Calculated properties

With r2SCAN, we obtain for the Mo interstitial in ZrSiO4 (zirconium orthosilicate) [I41/amd, #141] (in the lowest form on its migration path) (remark: not checked against measurements) a relaxation volume (charge state +2, electron reservoir at the VBM) of 13.1 Å3 and a relaxation volume ΔV_rel of the +2 charge state, Fermi energy at the conduction band edge of 21.9 Å3.
Calculations on Fe on the Ga site in ZB gallium(III) arsenide (in its lowest form at each charge) with r2SCAN yield a defect relaxation volume for q = 0 of -0.8 Å3, a formation energy sensitivity to equibiaxial tensile strain in the (001) plane for the defect with charge 0, ∂E_form/∂ε of 4 meV/% and a strain coefficient of the formation energy for uniaxial stress along [110], tension positive, charge state q = 0 of 2 meV/%.
Calculations on a missing Se atom paired with a missing Se atom in cubic zinc(II) selenide (in its lowest form at each charge) with HSE06 (remark: energies and stresses disagree on it; not checked against measurements) yield a defect relaxation volume for q = 0 of -19.6 Å3.
Calculations on an Au substitutional paired with the Fe interstitial in diamond cubic elemental silicon (in its lowest form at each charge) with r2SCAN (remark: the spin is unsure) yield a defect relaxation volume for q = 0 of 6.0 Å3, a minimum dE_f/dε over defect orientations for biaxial tensile strain in the (001) plane, charge state 0 of -148 meV/%, a max. slope of formation energy vs. (001) biaxial tensile strain across orientational variants of the defect, charge 0 of 5 meV/%, a dE_f/dε for uniaxial stress ∥ [110] (ε > 0 in tension, q = 0, min. over orientations) of -75 meV/% and a strain sensitivity of the defect formation energy under [110] uniaxial tensile stress, signed maximum over orientations (q = 0) of 23 meV/%.
With HSEsol, we obtain for Zn on Al's site next to Zn on Al's site in alpha-Al2O3 [R-3c] (in its lowest form at each charge) (remark: the spin is unsure; not checked against measurements) a relaxation volume (charge state +1, electron reservoir at the VBM) of 7.9 Å3 and a relaxation volume ΔV_rel of the +1 charge state, Fermi energy at the conduction band edge of 15.9 Å3.